Compound & Symmetry & Case & Theory & Result \\
\hline
TaW$_2$Mo & P2/m & (001) in-plane biaxial strain of +0.75% & MACE-MPA-0 (machine-learned potential) & volume 16.6 A^3/atom \\
RuCo$_3$Si$_8$ & C2/m & 10 GPa & PBE & first-shell Ru bond distance (max.) 2.428 Å; relative change in volume ΔV/V$_0$ -4.922 % \\